rev-vdW-DF2//r²SCAN+rVV10 run on AlN(0001) after 4.0 HCl per nm² adsorb on a surface having three Al–OH and one Al–H2O per four top-layer Al atoms, removal of one surface atom as NH3(g), cell area 1.00 nm² (remark: not checked against measurements; a rebuilt layer, which a real surface needn't reach; an upper bound; the polar slab has an unscreened field; the starting surface has a lower form) finished: removal energy at the easiest site found, with any ligands taken from the surface = 2.37 eV
HSE06 hybrid DFT run on zincblende GaAs, (B(Ga) + As(Ga)) complex, charge +1, spin 1/2, about Cs symmetry, nucleus: As with 1 As at 2.49 Å and 3 Ga at 2.49 Å, 4.15 Å from the atom with the most spin, mean of 2 alike finished: arsenic-75 quadrupolar coupling constant CQ = 143 MHz, quadrupole asymmetry parameter = 0.03, Voronoi spin population of the atom = 0.081 electrons, PAW-sphere s spin population of the atom = 0.002 electrons, site-projected net spin of p character (PAW sphere) = 0.040 electrons
PBEsol on HSE06 geometries run on HfZrO4 (hafnium zirconium oxide) (Pc), (Si(Hf) + N(O)) complex, polar orthorhombic phase, Hf and Zr in alternate (001) planes, charge 0, spin 1/2, on the O site with 2 Hf and 1 Zr at a mean 2.11 Å, about C1 symmetry, nucleus: Hf with 6 O at 2.10 to 2.22 Å and 1 N at 2.25 Å, 2.25 Å from the atom with the most spin (remark: this charge is never the stable one) finished: Voronoi spin population of the atom = -0.001 electrons
optB86b-vdW on r²SCAN geometries run on HfC (Fm-3m), Pt migration by the vacancy mechanism, on Hf's site, paired with a vacancy of Hf (remark: the same calculation in r2SCAN missed its lab check; an upper bound) finished: activation energy of diffusion at a fixed vacancy concentration = 3.58 eV
r²SCAN+rVV10 run on bare Ir(111), band of the umbrella of CH3 bonded to N (mixed with the antisymmetric deformation of CH3 bonded to Si; 2 modes per cell) at the reacting site before the step SiMe3* → SiMe2* + Me* (earlier: SiMe3(NMe2) dissociates at its bond to NMe2), 1.0 nm² cell (remark: not checked against measurements) finished: integrated IR absorption intensity per cell, polarised along the surface normal = 4.0 km/mol
r²SCAN+rVV10 run on CoCp2 adsorbed on Ge(100)-(2×1), with one Cl on each dimer atom, 0.78 intact molecules per nm² (remark: the gap nearly closes, so it's sensitive to the cell and method) finished: Ec^nl contribution to E_ads = -0.38 eV
harmonic transition-state theory on optB88-vdW//rev-vdW-DF2 run on the reaction Ni(CH2CHCH2)2* → Ni(CH2CHCH2)* + CH2CHCH2* on Ni-terminated δ-Ni2Si(100) (axes b < a < c) precovered with 2.9 N(CH3)2 per nm², 1.05 nm² cell (remark: the same calculation in rev-vdW-DF2 missed its lab check on clean surfaces' barriers; the layer rearranges into a higher form than its reference, and a lower one may exist; DFT didn't follow the whole path; may be too fast, as any rise to the separated fragments isn't counted) finished: log₁₀ of the reaction probability per gas-surface collision at 300 °C, without blocking by the layer = 0.0
HSE06 hybrid DFT run on C-type Y2O3, (V(O) + Ge(Y)) complex, charge -2, spin 1/2, on the Y site with 6 O at a mean 2.28 Å, about C1 symmetry, nucleus: O with 3 Y at 2.11 to 2.19 Å, 3.3 Å from the atom with the most spin finished: site-projected net spin of p character (PAW sphere) = 0.013 electrons
DD-PBE0 on HSE06 geometries run on monoclinic ZrO2 (P21/c), (N(O) + C(O)) complex, charge +2, spin 1/2, on the O site with 3 Zr at a mean 2.09 Å and the O site with 3 Zr at a mean 2.09 Å, about C1 symmetry, nucleus: Zr with 6 O at 2.04 to 2.29 Å and 1 C at 2.41 Å, 2.41 Å from the atom with the most spin (remark: hardly checked against measurements for such a metal; much of the isotropic part may be the PAW potential's error; the isotropic part is numerically unsure by about 3 MHz; the orbital term is left out, and may be large; the isotropic part lacks core polarization) finished: a_iso(⁹¹Zr) = -21.5 MHz
optB86b-vdW on r²SCAN geometries run on Ti2AlN (titanium aluminum nitride) (P63/mmc), vacancy-assisted sodium migration, replacing aluminum, with an aluminum-site vacancy as its partner (remark: not checked against measurements) finished: solute–vacancy binding energy (positive = attractive) = -0.05 eV
RPBE//rev-vdW-DF2 run on reaction SiH3CH3* → CH3* + SiH3* on Si-terminated PtSi(011) (axes b < a < c) precovered with 15.8 Si per nm², A = 1.58 nm² (remark: the search may have missed a lower arrangement of the layer) finished: apparent activation barrier, referenced to the gas-phase reactant = 2.13 eV
r2SCAN meta-GGA run on Si-doped InAlP2 (P4̅m2), 1.56% Si_P, 3.4×10²⁰ cm⁻³, ordered alloy, neutral dopants in a periodic supercell, undoped r2SCAN lattice parameters, without SOC (remark: not checked against measurements) finished: ΔE on doping, lowest split VBM level (minority spin) = -0.089 eV, spectral weight of the lowest minority-spin level formed by the splitting of the top of the valence band = 35 %, doping-induced energy shift of the second-lowest VBM sublevel, minority spin = 0.080 eV, minority-spin spectral weight carried by the second-lowest level arising from the splitting of the valence band maximum (VBM) = 43 %, shift of the third-lowest sublevel of the split valence band maximum upon doping, minority-spin channel = 0.463 eV, percentage spectral weight of the third-lowest split VBM level, minority spin = 14 %
HSE06-D3(BJ)//r²SCAN+rVV10 run on bare (10-10) surface of GaN, etch step CCl4(g) → CCl3 (on 2 Ga) + Cl (on 1 Ga), where the CCl3 is held only through its Cl, with no bond from its C to the surface (CCl4 breaking its C-Cl bond), in-plane cell area of 0.99 nm² finished: theoretical thin-slab bandgap (before the etch step, surface states included) = 2.82 eV, slab HOMO energy vs. vacuum before the reaction step = -6.30 eV, lowest unoccupied orbital energy of the initial slab on the absolute vacuum scale = -3.49 eV
HSE06 at r²SCAN's lattice run on rhombohedral LaAlO3, (H(i) + N(O)) complex, charge state 0, C1 symmetry finished: H···O distance from the defect H atom to the nearest acceptor it points toward = 2.015 Å, d(N–H) at the defect = 1.005 Å
DD-r²SCAN run on anatase TiO2 (I41/amd), point defect Ni(Ti), spin magnetic moments of 0 and 1 μB in charge states 0 and -1, respectively (remark: the same atoms are lower as another defect; such values missed their lab check) finished: relaxation energy in charge state 0, from the equilibrium geometry of charge state -1 = 0.92 eV, HR factor, q = 0, starting at the q = -1 geometry = 14, effective phonon energy ħΩ in charge state 0, along the 0/-1 configuration coordinate = 57 meV, relaxation energy in charge state -1, from the equilibrium geometry of charge state 0 = 0.98 eV, HR factor, q = -1, starting at the q = 0 geometry = 15, effective phonon energy ħΩ in charge state -1, along the 0/-1 configuration coordinate = 58 meV
r²SCAN+rVV10 run on substrate-free ZrO2 film 6 cation layers thick, cut parallel to the (001) plane of the monoclinic P21/c crystal, 2×1 cell with bare faces: 1 Sn substituted for Zr, 54 Å² cell, dopants in the central layers (remark: not checked against measurements) finished: solution energy (taking up rutile SnO2 and giving off monoclinic ZrO2) = 0.350 eV per Sn, size of the change in the vacuum-level discontinuity caused by doping = 0.20 eV
optB88-vdW//rev-vdW-DF2 run on reaction MoH2(EtCp)2* → MoH2(cyclo[C(CH2CH2)CHCHCHCH])(EtCp)* + H* on Mo(110) precovered with 9.1 CO per nm², A = 1.75 nm² (remark: the same calculation in rev-vdW-DF2 missed its lab check on clean surfaces' barriers; the barrier may be far too high, as the path may not begin at the reactant's lowest pose) finished: apparent activation barrier, referenced to the gas-phase reactant = -0.34 eV, transition-state destabilization relative to the clean surface, both energies referenced to the gas (positive = less stable) = 3.46 eV
spin-polarized r²SCAN+rVV10 on geometries relaxed without spin run on short-circuited TiN(111)/Pca2_1-Hf0.5Zr0.5O2(001)/TiN(111) heterostructure with each electrode terminated by its Ti plane, 8 cation planes thick, ordered alloy, rock-salt TiN strained to fit the film, abrupt single-domain model, polarization counted from cubic fluorite, polarized from bottom to top, with one O vacancy between cation planes 2 and 3 from the bottom, on a site that is fourfold in the bulk, one per 79 Å², neutral cell (remark: not checked against measurements; the film became distorted at an interface) finished: vacancy formation energy E_f (O2 reference at 0 K, no correction) = 6.55 eV
DFT (PBEsol) run on Al (Fm-3m), random distribution of Zr on the Al sublattice, concentration of 12.0 per 100 host sites finished: rms displacement u_rms of atoms from their lattice sites = 0.12 Å, max. principal strain vs. ideal crystal of equal volume, any cell, ±2 % points = 1.1 %
r2SCAN meta-GGA run on a-In-Zn-O (cation ratio In:Zn = 5:1), O atom (bonded to 3 In and 1 Zn; 3.72 Å from the defect) at interstitial H (charge -1; as a hydroxyl; nearest metals Zn at 2.4 Å, Zn at 2.4 Å, Zn at 2.5 Å, In at 2.5 Å and In at 3.1 Å) (remark: not checked against measurements; a learned potential made the glass; metals trap two of the electrons, and in HSE06 such forms are almost never as stable as charge +1; includes a lasting rearrangement of the glass; without the cell's charged background, about 0.2 eV higher per unit of positive charge; with the core hole its sign may differ) finished: O 1s binding energy shift without final-state effects, relative to the O average in the defect-free film = 0.27 eV, initial-state O 1s core-level shift (CLS) from the same atom's binding energy in the pristine structure = 0.04 eV
r²SCAN+rVV10 run on PtSSe-GaS heterobilayer in AbbA BcA stacking with PtSSe uppermost, its Se atoms at the interface, Pt in the middle and S outermost, stacking listed bottom to top, anions in uppercase, layers strained to a common in-plane lattice constant (remark: not checked against measurements) finished: vertical distance between the nearest atomic planes of adjacent layers = 3.220 Å, electrostatic potential step Δφ across the slab (vacuum above minus below) = -864.1 mV, ω_shear (rigid layers) = 14.6 cm^-1, layer-breathing mode (LBM) frequency for rigid layers = 26.5 cm^-1, interlayer charge transfer (electrons moved from the lower to the upper layer) = 3.62 ×10¹² cm⁻²
HISS run on interstitial oxygen close to the interface of SiO2 with the (001) face of silicon (model 3), on the a-SiO2 side, 2.4 Å from interface 1, bonds to Si: 2 at charge 0, 2 at charge -2 (remark: one site in one model; shallow levels aren't counted; the defect moves or rebonds away from this site; its depth differs with its charge) finished: ground-state charge state in the p-type limit (EF at the Si VBM) = 0.00 e, equilibrium defect charge for the Fermi level at EC of Si = -1 e
LDA on r²SCAN+rVV10 geometries run on short-circuited NiAl/PbZr0.5Ti0.5O3/NiAl (001) heterostructure with Ni-terminated NiAl and with PbZr0.5Ti0.5O3 in the tetragonal P4mm phase, 16 cation planes thick, ending in (Zr,Ti)O2 below and PbO above, ordered alloy, CsCl-type NiAl strained to fit the film, abrupt single-domain model, polarized toward the top interface (remark: not checked against measurements) finished: through-thickness electric field in the film (positive along P, negative against it) = -2.0 MV/cm
HSE06//r²SCAN+rVV10 run on Cl adsorbed on clean Si(100)-p(2×2) with tilted dimers, 3.4 atoms/nm², cell area 1.18 nm² (remark: r2SCAN+rVV10 missed its lab check on level shifts) finished: valence band maximum of the slab's upper half relative to vacuum = -5.97 eV, CBM of the slab's upper half vs. vacuum = -4.89 eV